atomic N coadsorbed with 2.9 preadsorbed (CH3)3CN per nm² on Mo(110), 1.75 nm² of surface per periodic cell / rev-vdW-DF2 / net charge of the adsorbed species by Bader analysis -1.23 e / ΔWF on adsorption 0.06 eV / top harmonic vibrational frequency of the adsorbed species 553 cm-1
decomposition of CH3CH2I* into CH3CHI* and H* over Ir(111) with MeCp preadsorbed at 1.9 × 10¹⁴ cm⁻², 1.61 nm² of surface per periodic cell / harmonic transition-state theory on r²SCAN+rVV10//rev-vdW-DF2 (remark: the same calculation in rev-vdW-DF2 missed its lab check on clean surfaces' barriers; the barrier may be too high, as the path starts above the reactants' lowest state; any barrier to entering the layer is left out) / log₁₀ of the reaction probability per gas-surface collision at 300 °C, without blocking by the layer -2.2
amorphous Ga-Zn oxide (Ga:Zn = 2:1), O atom (bonded to 3 Ga; 2.71 Å from the defect) at an O vacancy holding two H (charge 0; as two H on metals; the missing O was bonded to 2 Ga and 1 Zn; nearest metals Ga at 1.7 Å, Ga at 1.9 Å, Zn at 2.0 Å, Zn at 3.0 Å and Ga at 3.1 Å) / HSE06 on r²SCAN geometries (remark: such values missed their lab check; a learned potential made the glass) / ¹⁷O quadrupolar coupling constant C_Q 5.43 MHz
zinc-blende GaAs in F-43m, Ga on As's site next to Si on As's site, charge 0, spin 1/2, about C1 symmetry, nucleus: As with 4 Ga at 2.45 to 2.47 Å, 4.04 Å from the atom with the most spin / hybrid DFT (HSE06) (remark: sensitive to the k-mesh; the isotropic part lacks core polarization; in a test radical the isotropic part was over 25% off the all-electron value) / smallest-magnitude principal value of the ⁷⁵As hyperfine tensor 7.89 MHz / intermediate-magnitude principal value of the ⁷⁵As hyperfine tensor 9.75 MHz / arsenic-75 hyperfine tensor eigenvalue with the largest absolute value 78.2 MHz
α-cristobalite SiO2 (101) with silanol number αOH = 4.9 nm⁻² (single silanols), C atom (in a molecule with no bond to the surface; bonded to 3 H and O; one of 3 alike) of intact adsorbed SiMe(OMe)3, θ = 0.61 nm⁻² / PBEsol ΔSCF on r²SCAN+rVV10 geometries (remark: not checked against measurements) / core-level C 1s binding-energy shift (relative to C bonded to 3 H and O in gaseous SiMe(OMe)3) 0.30 eV
amorphous indium gallium zinc oxide with an atomic ratio of In:Ga:Zn = 2:3:1, O atom (bonded to 1 In, 2 Ga and 1 Zn; 2.98 Å from the defect) at interstitial H (charge -1; as H on metal; nearest metals Ga at 1.6 Å, In at 2.0 Å, Zn at 3.0 Å, Ga at 3.1 Å and In at 3.5 Å) / HSE06 on r²SCAN geometries (remark: such values missed their lab check; a learned potential made the glass; usually not the lowest form at this charge; includes a lasting rearrangement of the glass) / ¹⁷O quadrupolar coupling constant C_Q -3.71 MHz
monoclinic yttrium aluminum nitride YAl3N4 in Cm, #8, Er_Y defect, alloy with ordered site occupancies / r²SCAN with HSE06 band edges / upper limit of the stable charge-state range 1 e / minimum stable charge state 0.00 e
atomistic model 3 of SiO2 on the (001) surface of silicon, Si atom (bonded to 3 Si at 2.32 to 2.36 Å; 2.1 Å from the defect's centre; 4.6 Å into the Si from the interface) at a Si vacancy (charge -2; 3.4 Å into the Si from the interface) in a stack / HSE06 ΔSCF (remark: atoms' shifts narrowly missed their lab check; one small model of the interface; the frozen core made Si's shifts 12% too large in test molecules; not converged with the cell's size) / Si 2p chemical shift relative to the same atom in the absence of the defect -1.25 eV
GeS2 (amorphous), reaction Ge-S + HBr → Ge-Br + H-S of one molecule with one Ge-S bond, attack at the Ge of one GeS4 unit, 2.27 Å bond taken as typical, leaving S shared by 2 Ge with a bridging angle of 82° / r²SCAN+rVV10 (remark: this method missed its lab check on reaction energies; a learned potential made the glass) / Gibbs free energy of reaction at 25 °C with each gas at 1 bar 0.32 eV / Gibbs free energy of reaction at 400 °C with each gas at 1 bar 0.86 eV / Gibbs free energy of reaction at 900 °C with each gas at 1 bar 1.56 eV
Si(110), with one H on each top Si atom, etch step (*Si)SiF3 → *SiF + SiF2(g) (SiF2 leaving; once the site has reacted with 2 HF), 1.25 nm² cell / r²SCAN+rVV10 / zero-point energy correction to the activation energy -0.06 eV
wurtzite GaN in P63mc, Sn on Ga's site next to a vacancy of N, in its lowest form at each charge / hybrid DFT (HSE06) (remark: not checked against measurements) / CTL (+2/+1) referenced to the valence band edge, cell volume changed hydrostatically by -1.5% 2.502 eV / CTL (+2/+1) referenced to the valence band edge, cell volume changed hydrostatically by +1.5% 2.571 eV / thermodynamic transition level ε(+2/+1) relative to the valence band maximum under +2% biaxial strain in the (001) plane 2.507 eV / (+2/+1) charge transition level above the VBM at -1% strain under uniaxial stress along [100], most favorable defect orientation 2.434 eV / (+2/+1) charge transition level above the VBM at +1% strain under uniaxial stress along [100], most favorable defect orientation 2.488 eV
zero-bias MIM junction of FE ZrO2(001) (Pca2_1) with Mo(110) on both sides, 8 cation planes thick, bcc Mo strained to fit the film, abrupt single-domain model, polarization counted from cubic fluorite, with 1/2 O added and 1/2 H added for each outermost cation at its top interface, polarized toward the top interface / LDA on r²SCAN+rVV10 geometries (remark: not checked against measurements; includes any change in the interface's reconstruction) / ΔE (stoichiometric to hydroxylated interface, O2 and H2 references, 0 K, uncorrected) -5.19 eV per OH added
cubic titanium carbide in Fm-3m, #225, vacancy-mediated Sb diffusion, C-substitutional, in a pair with V_C, rich limits at Δμi = 0 or zero vacancy formation energy, whichever is reached first, without other compounds / optB86b-vdW on r²SCAN geometries (remark: the same calculation in r2SCAN missed its lab check; diffusion in real samples may be far faster) / Q with thermal equilibrium vacancies (Ti-rich limit) 2.80 eV / Q with thermal equilibrium vacancies (C-rich limit) 3.66 eV
F-terminated m-HfO2(-111) (18.3 F nm⁻²), O atom (bonded to O and 3 Hf of the surface) of adsorbed atomic O, θ = 0.76 nm⁻² / HSE06 ΔSCF on r²SCAN+rVV10 geometries (remark: its lab check passed, but had no case like this; the surface is metastable, as it has a lower form; a bond of the surface opens; less sure, as electrons probably drifted into a level that the hole pulls down) / O 1s core ionization energy (relative to the vacuum level of the surface with no adsorbate, calibrated using one experimental peak) 540.68 eV / O 1s core-level shift with respect to the substrate line 2.73 eV
wurtzite beryllium oxide in P63mc, #186, F_O defect, spin-polarized, total moment 1 μB at charge state -2 and 0 μB at charge state -3, not the lowest-energy structure but a metastable one at charge state -2 / DD-r²SCAN (remark: it has rearranged away from the named sites; one charge is never the lowest (negative U); such values missed their lab check) / energy released on relaxing charge state -2 from the equilibrium geometry of charge state -3 to its own 2.42 eV / energy released on relaxing charge state -3 from the equilibrium geometry of charge state -2 to its own 2.19 eV
zircon-type hafnium silicate, B_Si defect, spin magnetic moments of 2 and 1 μB in charge states +1 and 0, respectively / HISS (remark: the same atoms are lower as another defect; such values missed their lab check) / vertical photoluminescence energy for electron capture at charge +1 5.32 eV / vertical photoionisation energy for hole release from charge state +1 2.88 eV
cubic ordered Ga0.875Al0.125As in F-43m, #216, Fe_Ga defect, ordered alloy, 24g site, 4 As nearest neighbours at a mean 2.46 Å, under the growth conditions most favourable to the defect, Δμ_Fe = -0.04 eV, Δμ_Ga = -0.73 eV / r²SCAN with HSE06 band edges (remark: the defect may not keep this charge in a larger cell; not checked against measurements) / energy of formation for net charge +1 with the electron chemical potential at the VBM 1.47 eV
clean Ni(110), recoil ejection of Ni from the surface, Ni given momentum along the outward surface normal, 7 Ni-Ni bonds to the rest of the surface, no atom above it, 0.68 nm² cell, 0 K / r²SCAN molecular dynamics (remark: not checked against measurements) / estimated final outward KE of ejected Ni following a recoil of 5.728 eV 0.21 eV / estimated final outward KE of ejected Ni following a recoil of 7.5 eV 2.09 eV
amorphous Ga2O3, O vacancy holding one H (charge 0; as H on metal; the missing O was bonded to 4 Ga; nearest metals Ga at 1.7 Å, Ga at 2.2 Å, Ga at 2.2 Å, Ga at 2.3 Å and Ga at 3.4 Å) / HSE06 on r²SCAN geometries (remark: not checked against measurements; a learned potential made the glass; this form is never the stable one in HSE06) / rms width of the whole ESR spectrum from In, Ga and H hyperfine coupling 200.6 mT / standard deviation of the full EPR spectrum due to In, Ga and H hyperfine splittings excluding the largest-contributing nucleus 9.0 mT / spin participation ratio (as a fraction of a cell of about 180 atoms) 0.019
transition state of the gas-phase protolysis NiH(tmeda)Cl + H2 → NiH2(tmeda) + HCl, singlet path; tmeda: tetramethylethylenediamine / ωB97X-D3(BJ) / imaginary frequency ν‡ (absolute value) 462 cm-1 / r(Ni–H) for the extra bond linking the two reactants 1.74 Å / MBO of the extra Ni–H bond between the two reactants 0.19 / Hirshfeld charge of the first reactant fragment 0.00 e
Hf(NEtMe)4 adsorbed on bare TiN(111), ending in Ti, coverage 0.68 per nm², intact / r²SCAN+rVV10 (remark: the slab's magnetism is unchecked; the slab's magnetism is probably much exaggerated; at best metastable, as a reacted form is lower in r2SCAN+rVV10) / net charge of the adsorbed species by Bader partitioning -1.38 e / adsorbate-induced work-function shift, Δφ -1.52 eV / adsorbate magnetic moment, Hirshfeld spin analysis, magnitude 0.90 μB
an In vacancy near the interface of Al2O3 on In-terminated InP(001), 1.2 Å into the InP from interface 1, the upper cation-terminated (001) face of InP against Al2O3, at a site bonded to 2 O + 2 P / TASK (remark: one site in one model; the same calculation in HSE06 missed its lab check) / thermodynamic charge transition level ε(-1/-3) referenced to the InP valence band maximum 1.53 eV
free-standing (210) slab of antipolar orthorhombic (Pbca) Hf0.5Zr0.5O2 with 8 cation layers, indexed using lattice parameters 10.0, 5.2 and 5.1 Å, alternating planes of hafnium and zirconium, uptake of 6 H2O per 73 Å² cell on each face / r²SCAN+rVV10 (remark: not checked against measurements; sensitive to the arrangement of H) / separation of cation layers 7 and 8 (layer 1 at the face with the higher vacuum level) 1.599 Å
Mg substituting for Ir at the Σ3 (112)[1-10] symmetric tilt grain boundary in CsCl-type IrAl, one solute atom per 0.88 nm² / DFT-PBEsol (remark: not checked against measurements) / free-surface minus interface segregation energy per solute atom (Rice-Wang, negative = embrittling), with the most stable site on either fracture surface -2.20 eV